DFT results

compound	system	theory	remark	out-of-plane IR intensity per cell [km/mol]
amorphous SiO₂ surface model (OH coverage = 4.1 nm⁻²)	band of the Si-O stretch of O bonded to Mo and Si (mixed with the antisymmetric Mo-O stretch of O bonded to Mo and Si; one mode per cell) at the reacting site after the step O-H* + O-MoOCl3* → (O)2MoOCl2* + HCl (earlier: MoOCl4 binds at O-H and loses Cl as HCl), A_cell = 1.5 nm²	r2SCAN+rVV10	not checked against measurements; one small patch, and a learned potential made the glass; the product may have lower forms	2.5